First-principles data

compound, space group, case, method, remark, result
PdZn₅, "Cmmm, #65", "(010) slab, thickness t = 17.3 Å", DFT (r2SCAN), -, average nearest-neighbor distance 2.678 angstrom; z_max − z_min of the slab's atomic positions 15.51 angstrom; shortest interatomic distance 2.673 angstrom
SrNi₂Sb₂, "P4/nmm, #129", "neutral vacancy on the strontium sublattice, 30-site supercell, all Δμ = 0 relative to the elemental phases", MS0, doubtful: it includes the strain energy of another functional's geometry, energy of formation 3.43 eV